compound & symmetry & case & theory & remark & result \\
\hline
Ag3In & Pmm2 & - & WC & doubtful: the k-mesh, or the interpolation on it, may be too coarse & DOS within ~0.2 eV of EF 0.287 states/eV per atom \\
LaLuCu2O2Se2 & No. 99 & +1% biaxial strain in the (100) plane & r2SCAN meta-GGA & without LO-TO splitting & top zone-centre optical mode 491 cm-1 \\
SrMo2Si2C & P4/mmm & +3.6% shear strain between [100] and [001] & HSE06 hybrid DFT & - & wavenumber of the lowest-lying optical phonon at the Brillouin zone centre (negative if imaginary) 138.6 cm-1 \\
Cs2SrF4 & No. 139 & +0.5% biaxial strain in the (001) plane & PBEsol+D3(BJ) & - & E(ε) − E(0) 0.338 meV per atom; ⟨σ∥⟩ (tension positive) 0.486 GPa \\
Zn2CdHgS3Se & No. 6 & +2.4% biaxial strain in the (001) plane & Stillinger-Weber (force field) & - & average volume per atom 23.7 A^3/atom \\
Sr3AsBr3 & Pm-3m & - & TASK & - & electron effective mass 0.44 m₀ \\
KCuCl2 & No. 122 & - & r2SCAN meta-GGA & without LO-TO splitting & top zone-centre optical mode 263 cm-1 \\
Pd4AuSn & No. 12 & +1.5% uniaxial strain along [001] & rev-vdW-DF2 & - & average volume per atom 16.2 A^3/atom \\
ScLiGaAl & No. 47 & - & DFT (PBEsol) & - & formation energy per atom -0.40 eV atom⁻¹ \\
Pt3S2Se4 & No. 164 & - & rev-vdW-DF2 & - & DOS within ~0.2 eV of EF 0.219 states/eV per atom; isotropic shear modulus μ (Hill approximation) 34.86 GPa; Young's modulus (Voigt–Reuss–Hill average) 85.34 GPa; second-order elastic constant C11 182.6 GPa; second-order elastic constant C12 57.34 GPa; second-order elastic constant C13 32.12 GPa \\
ScIn2GaO6 & No. 187 & - & PET-OMat-S (machine-learned potential) & - & wavenumber of the lowest-lying optical phonon at the Brillouin zone centre (negative if imaginary) 75.94 cm-1; mean phonon thermal conductivity κph at a temperature of 300 K 10.13 W/(m·K); basal-plane (⊥ c) lattice thermal conductivity at T = 300 K 11.09 W/(m·K); phonon thermal conductivity along the c-axis at 300 K 8.197 W/(m·K); orientation-averaged phonon thermal conductivity at 300 K for isotopically pure material 10.15 W/(m·K) \\
CoNi2Ga3 & P4/mmm & at 2 GPa & r2SCAN+rVV10 & - & DOS within ~0.2 eV of EF 0.469 states/eV per atom \\